Cu3MgFe2O8 (R-3m, #166), (01-12) surface by DFT (r2SCAN) => surface energy per unit area 1.26 J m⁻²
Y(NO3)3 (P21/c), (100) surface by DFT (r2SCAN) => surface energy per unit area 0.04 J m⁻²